Computed values

## slab model of the tetragonal HfO2 (110) surface (P42/nmc, free-standing, 6 cation layers), indexed on a 3.6 × 3.6 × 5.2 Å cell, with 1 H2O taken up on each face per 26 Å² cell
LDA on r2SCAN+rVV10 geometries results
remark: not checked against measurements; it may have no barrier to the lower form; only metastable
relative energy (references: bulk monoclinic P21/c and free H2O, 0 K): 306.6 meV per cation

## a free-standing (110) film of 8 cation layers cut from monoclinic (P21/c) ZrO2, with 3 H2O taken up on each face per 39 Å² cell
LDA on r2SCAN+rVV10 geometries results
remark: not checked against measurements
relative energy (references: bulk monoclinic P21/c and free H2O, 0 K): -187.7 meV per cation

## a free-standing (100) film of 6 cation layers cut from monoclinic (P21/c) Hf0.5Zr0.5O2, Hf and Zr in alternate planes, with 2 H2O taken up on each face per 27 Å² cell
r2SCAN on r2SCAN+rVV10 geometries results
remark: not checked against measurements
relative energy (references: bulk monoclinic P21/c and free H2O, 0 K): -37.6 meV per cation